Simulation summary

Si-I, Bi_Si–Si_i complex, charge state -1 by r²SCAN (remark: such values missed their lab check; one k-point can split like atoms by about 0.3 eV; the frozen core may make Si's shifts 10 to 20% too large) → ΔE_B(Si 2p) relative to the perfect crystal (initial state, mean of 2 atoms 4.1 Å from the defect centre) -0.15 eV, ΔE_B(Si 2p) relative to the perfect crystal (initial state, mean of 2 atoms 4.2 Å from the defect centre) -0.31 eV, ΔE_B(Si 2p) relative to the perfect crystal (initial state, mean of 2 atoms 4.3 Å from the defect centre) -0.20 eV, initial-state Si 2p core-level binding energy shift relative to the pristine crystal for an atom 4.5 Å from the defect center -0.18 eV, ΔE_B(Si 2p) relative to the perfect crystal (initial state, mean of 2 atoms 4.9 Å from the defect centre) -0.44 eV, ΔE_B(Si 2p) relative to the perfect crystal (initial state, mean of 2 atoms 6.4 Å from the defect centre) -0.40 eV
4H-SiC, B_C–O_C complex, 4H, q = -1, C site (4 × Si at 1.89 Å) by r²SCAN (remark: such values missed their lab check; the frozen core may make Si's shifts 10 to 20% too large) → initial-state Si 2p core-level binding energy shift relative to the pristine crystal for an atom 1.6 Å from the defect center -1.11 eV, ΔE_B(Si 2p) relative to the perfect crystal (initial state, mean of 2 atoms 2.3 Å from the defect centre) 0.11 eV, ΔE_B(Si 2p) relative to the perfect crystal (initial state, mean of 2 atoms 2.4 Å from the defect centre) -1.03 eV, initial-state Si 2p core-level binding energy shift relative to the pristine crystal for an atom 2.9 Å from the defect center -0.31 eV, initial-state Si 2p core-level binding energy shift relative to the pristine crystal for an atom 3.2 Å from the defect center -0.30 eV, initial-state Si 2p core-level binding energy shift relative to the pristine crystal for an atom 3.5 Å from the defect center -0.95 eV
alpha-quartz SiO2 (P3221), N on O's site next to S on O's site, charge -1 by r²SCAN (remark: such values missed their lab check; the frozen core may make Si's shifts 10 to 20% too large) → initial-state Si 2p core-level binding energy shift relative to the pristine crystal for an atom 1.0 Å from the defect center -2.06 eV, initial-state Si 2p core-level binding energy shift relative to the pristine crystal for an atom 2.4 Å from the defect center -0.92 eV, initial-state Si 2p core-level binding energy shift relative to the pristine crystal for an atom 2.9 Å from the defect center -2.03 eV
β-Si3N4, C_Si–V_N complex, defect charge +1, at the N position coordinated by 3 silicon atoms at 1.73 Å by r²SCAN (remark: such values missed their lab check; the frozen core may make Si's shifts 10 to 20% too large) → initial-state Si 2p core-level binding energy shift relative to the pristine crystal for an atom 2.4 Å from the defect center 0.46 eV, initial-state Si 2p core-level binding energy shift relative to the pristine crystal for an atom 2.5 Å from the defect center 0.51 eV, ΔE_B(Si 2p) relative to the perfect crystal (initial state, mean of 2 atoms 2.9 Å from the defect centre) 0.97 eV, ΔE_B(Si 2p) relative to the perfect crystal (initial state, mean of 2 atoms 3.2 Å from the defect centre) 0.77 eV, ΔE_B(Si 2p) relative to the perfect crystal (initial state, mean of 2 atoms 3.4 Å from the defect centre) 0.68 eV